adsorbate-free NiO(100), etch step ClF3(g) → ClF2 (on 2 Ni) + F (on 1 Ni) (ClF3 breaking its Cl-F bond), lateral cell area of 1.38 nm² by r2SCAN+rVV10 (remark: no Hubbard U) -> zero-point correction to the reaction energy (from the separated reactants to the product) 0.00 eV
Pt (111) surface, no adsorbates, etch step ClF3(g) → ClF (on 1 Pt) + 2 F (each on 1 Pt) (ClF3 breaking its Cl-F bond), lateral cell area of 1.07 nm² by r2SCAN+rVV10 (remark: its electronic state is in doubt) -> zero-point correction to the reaction energy (from the separated reactants to the product) -0.01 eV
fluorinated (-111)-oriented slab of monoclinic HfO2 with 18.3 × 10¹⁴ fluorine atoms per cm², ligand transfer F* + AlCl(CH3)2 → CH3* + AlFCl(CH3), which hands CH3 to a top Hf atom (originally bonded to 5 F and 3 O; already with 1 CH3 in place of as many F), lateral cell area of 1.31 nm² by r2SCAN+rVV10 (remark: a surface atom is also pulled from its site; the product has a lower form; the starting surface has a lower form; the surface is metastable, as it has a lower form) -> zero-point correction to the reaction energy (from the separated reactants to the separated products) -0.02 eV
4H-polytype SiC, (0001) surface with bilayer steps, remaining dangling bonds terminated by H, reaction SiHCl(g) → SiHCl* (addition to dangling bonds; one Si atom bonds to the bare site) at a bare C atom at a step's edge, neighbouring C atom carrying H, lateral cell area 2.62 nm² by r2SCAN+rVV10 -> zero-point correction to the reaction energy (from the separated reactants to the product) 0.11 eV
clean Si(001)-(2×1) surface, reaction SbH3(g) → SbH2* + H* (dissociative adsorption) at neighbouring atoms of two dimers in one row (bare Ge and bare Ge), 2.36 nm² slab cell by r2SCAN+rVV10 -> zero-point correction to the reaction energy (from the separated reactants to the product) 0.07 eV
W(110) with 3.5 Br per nm² on its terrace, etch step *WBr + *Br → WBr2(g) (the W is an adatom, and takes Br from the terrace), 1.13 nm² cell by r2SCAN+rVV10 (remark: the open-shell product is less sure) -> zero-point correction to the reaction energy (to the separated products) -0.03 eV
hydrogenated amorphous silicon, with 10% H (modelled as H12Si108), reaction Si-H + H2 → Si-H + H2 of one molecule with one Si-H bond, at one 1.5 Å bond picked as typical, with the attacked Si bonded to H at 1.50, Si at 2.38, Si at 2.39 and Si at 2.41 Å, and the leaving H to 1 Si by r2SCAN+rVV10 (remark: a learned potential made the glass; some cells of the glass have a lower form; an exchange, so it measures only a rearrangement of the glass) -> zero-point correction to the reaction energy (from the free gas and the empty glass, with the by-product removed to the gas) 0.00 eV
(100) silicon with a 2×1 dimer reconstruction and every dimer atom singly F-terminated, etch step F2(g) → F (on a further Si and a further Si) + F (on the site's neighbour Si), with the surface's Si-Si parted (the first reaction of F2 near the Si-Si back bond of (*Si)2(*SiF)SiF; biaxially strained by +2%), periodic slab with a lateral area of 1.23 nm² by r2SCAN+rVV10 -> zero-point correction to the reaction energy (from the separated reactants to the product) 0.04 eV
(111) surface of gold carrying 5.2 Cl per nm² on the terrace, etch step *AuCl + *Cl → AuCl2(g) (the Au is an adatom, and takes Cl from the terrace), lateral cell area of 1.16 nm² by r2SCAN+rVV10 (remark: the open-shell product is less sure) -> zero-point correction to the reaction energy (to the separated products) -0.01 eV
(0001) surface of fluorinated α-Al2O3, 15.3 F atoms/nm², ligand transfer F* + BCl3 → Cl* + BFCl2, which hands Cl to a top Al atom (originally bonded to 3 O and 3 F; already with 1 Cl in place of as many F), lateral cell area of 1.37 nm² by r2SCAN+rVV10 (remark: a surface atom is also pulled from its site; the product has a lower form) -> zero-point correction to the reaction energy (from the separated reactants to the separated products) 0.01 eV
(0001) surface of rhenium carrying 1.0 O per nm² on the terrace, etch step *ReO2 + *O → ReO3(g) (the Re is an adatom, and takes O from the terrace), lateral cell area of 1.05 nm² by r2SCAN+rVV10 (remark: the open-shell product is less sure) -> zero-point correction to the reaction energy (to the separated products) -0.03 eV
OH-terminated α-cristobalite SiO2(101), 4.9 single SiOH/nm², reaction O-Ru(EtCp)* + O3 → O-Ru(EtCpO3)* (oxidant's insertion; following O-H* + Ru(EtCp)(dmpd) → O-Ru(EtCp)* + Hdmpd; the grafted Ru is bonded to one O and one OH of the surface; dmpd = 2,4-dimethylpentadienyl), 1.63 nm² slab cell by r2SCAN+rVV10 -> zero-point correction to the reaction energy (from the separated reactants to the product) 0.14 eV
pristine SrO-terminated (001) facet of SrTiO3 in its tetragonal phase, etch step Cl2(g) → Cl (on 1 O and 2 Sr) + Cl (on 2 Sr) (Cl2 breaking its Cl-Cl bond), lateral cell area of 1.21 nm² by r2SCAN+rVV10 -> zero-point correction to the reaction energy (from the separated reactants to the product) 0.03 eV
(111) surface of rhodium carrying 6.0 Cl per nm² on the terrace, etch step *RhCl + *Cl → RhCl2(g) (the Rh is an adatom, and takes Cl from the terrace), lateral cell area of 0.99 nm² by r2SCAN+rVV10 (remark: another form of the site takes a further ligand with no barrier; other bonds change too; r2SCAN+rVV10's magnetism here may be an artefact; the open-shell product is less sure) -> zero-point correction to the reaction energy (to the separated products) -0.02 eV
(0001)-oriented β-Si3N4 with a mixed surface termination of F (6.0 per nm²) and NH (6.0 per nm²), ligand transfer F* + Sn(acac)2 → acac* + SnF(acac), which hands acac to a top Si atom (originally bonded to 3 N and 1 F), lateral cell area of 1.50 nm² by r2SCAN+rVV10 (remark: the product has a lower form) -> zero-point correction to the reaction energy (from the separated reactants to the separated products) -0.02 eV
amorphous silicon nitride with 20 at.% incorporated H (SiN:H, simulated as Si44N62H26), reaction Si-N + HBr → Si-Br + H-N of one molecule with one Si-N bond, one site picked for a low TS, d(Si–N) = 1.74 Å, CN(attacked Si) = 4 N, CN(leaving N) = 1 H + 2 Si, angles to the bond at N = 115°, 124° by r2SCAN+rVV10 (remark: the glass is a bond-switching model; the molecule falls apart with no barrier; the attacked bond doesn't fully break; includes a lasting rearrangement of the glass) -> zero-point correction to the reaction energy (from the free gas and the empty glass) 0.19 eV
bare AlAs(110), reaction Te (adatom) + As (top layer) → Te (top layer) + As (adatom) (an adatom's exchange into the top layer), 1.36 nm² slab cell by r2SCAN+rVV10 -> zero-point correction to the reaction energy 0.00 eV
silicon-rich hydrogenated amorphous silicon nitride (SiN:H) with 13% H (modelled as Si52N56H16), reaction Si-Si + H2O → Si-OH + H-Si of one molecule with one Si-Si bond, at one 2.58 Å bond picked as typical, with the attacked Si bonded to 3 N and 1 Si, and the leaving Si to 3 N and 1 Si at angles of 100°, 117° and 123° to the bond by r2SCAN+rVV10 (remark: the glass is a bond-switching model; other bonds change too) -> zero-point correction to the reaction energy (from the free gas and the empty glass) 0.10 eV
clean Ge(001)-(2×1) surface, reaction 2 Bi (top layer) → Bi2(g) + a dimer vacancy (desorption of a group V dimer) at the two atoms of one dimer (bare Bi and bare Bi), 2.56 nm² slab cell by r2SCAN+rVV10 -> zero-point correction to the reaction energy (to the separated products) -0.07 eV
otherwise hydrogen-terminated Ge(001) 2x1 surface, reaction GeH2(g) → GeH2* (addition to dangling bonds; the Ge atom bridges the two sites) at the two atoms of one dimer (bare Ge and bare Ge), 2.56 nm² slab cell by r2SCAN+rVV10 -> zero-point correction to the reaction energy (from the separated reactants to the product) 0.13 eV
bare Ir(111), reaction GaMe3 → GaMe2* + Me* (dissociative adsorption), 1.02 nm² cell by r2SCAN+rVV10 -> zero-point correction to the reaction energy (from the separated reactants to the product) 0.04 eV
clean GaAs(110), reaction Ga(CH3)3(g) → Ga(CH3)2* + CH3* (dissociative adsorption; Ga(CH3)2 goes to the As atom and CH3 to the Ga atom) at two bonded surface atoms (bare Ga and bare As), 1.35 nm² cell by r2SCAN+rVV10 -> zero-point correction to the reaction energy (from the separated reactants to the product) 0.06 eV
clean GaAs(001) β2(2×4), reaction 2 P (top layer) → P2(g) + a dimer vacancy (desorption of a group V dimer) at the two atoms of one dimer (bare P and bare P), top-layer dimer, 2.55 nm² cell by r2SCAN+rVV10 -> zero-point correction to the reaction energy (to the separated products) -0.06 eV
Si28B24N54C8H10 model of amorphous SiBCN with 8 at.% hydrogen, reaction Si-C + NH3 → Si-NH2 + H-C of one molecule with one Si-C bond, at one 1.77 Å bond picked for a low transition state and for a low product, with the attacked Si bonded to 2 N and 1 C, and the leaving C to 1 B and 2 Si at angles of 110° and 117° to the bond by r2SCAN+rVV10 (remark: the glass is a bond-switching model; other bonds change too; this glass's gap and easiest reactions may be those of defects; the attacked bond doesn't fully break) -> zero-point correction to the reaction energy (from the free gas and the empty glass) 0.10 eV
AlN in the amorphous state, reaction Al-N + H2O → Al-OH + H-N of one molecule with one Al-N bond, a single bond of length 1.86 Å selected for low TS energy, target Al bound to 4 N, departing N bound to 4 Al at 86°, 107° and 162° from the bond by r2SCAN+rVV10 (remark: a learned potential made the glass; other bonds change too; the molecule falls apart with no barrier; the attacked bond doesn't fully break) -> zero-point correction to the reaction energy (from the free gas and the empty glass) 0.10 eV
otherwise uncovered Si(001)-2×1 surface, one As atom buried just below the reacting site, reaction Cl* + H* → HCl(g) (recombinative desorption) at the two atoms of one dimer (Si-Cl and Si-H), 2.36 nm² slab cell by r2SCAN+rVV10 -> zero-point correction to the reaction energy (to the separated products) -0.09 eV
bare Nb(110), etch step HBr(g) → Br (on 4 Nb) + H (on 3 Nb) (HBr breaking its H-Br bond), 1.23 nm² cell by r2SCAN+rVV10 -> zero-point correction to the reaction energy (from the separated reactants to the product) 0.04 eV
fluorinated (-111)-oriented slab of monoclinic ZrO2 with 18.0 × 10¹⁴ fluorine atoms per cm², etch step *ZrF5 + *O + HF(g) + H2O(g) → *ZrF5-F + *O-H + H2O(g) (HF splitting its H-F bond over ZrF5 and O, with H2O as the proton's relay), lateral cell area of 1.33 nm² by r2SCAN+rVV10 (remark: other bonds change too; the product isn't quite the equation's; the surface is metastable, as it has a lower form) -> zero-point correction to the reaction energy (from the separated reactants to the separated products) 0.12 eV
uncovered Al(111) surface, reaction MoCl4* → MoCl3* + Cl* (further dissociation; following MoCl5 → MoCl4* + Cl*; the grafted Mo is bonded to four Al of the surface), 1.10 nm² slab cell by r2SCAN+rVV10 (remark: other bonds change too) -> zero-point correction to the reaction energy 0.01 eV
clean GaN(10-10), reaction Zn(C2H5)2(g) → ZnC2H5* + C2H5* (dissociative adsorption; ZnC2H5 goes to the N atom and C2H5 to the Ga atom) at two bonded surface atoms (bare Ga and bare N), 1.32 nm² cell by r2SCAN+rVV10 -> zero-point correction to the reaction energy (from the separated reactants to the product) 0.04 eV
adsorbate-free TiC(100), etch step HBr(g) → Br (on 1 Ti) + H (on 1 C) (HBr breaking its H-Br bond), lateral cell area of 1.21 nm² by r2SCAN+rVV10 -> zero-point correction to the reaction energy (from the separated reactants to the product) 0.06 eV
bare wurtzite ZnO(10-10), etch step HBr(g) → Br (on 1 Zn) + H (on 1 O) (HBr splitting its H-Br bond, starting over Zn and O), 1.34 nm² cell by r2SCAN+rVV10 -> zero-point correction to the reaction energy (from the separated reactants to the product) 0.16 eV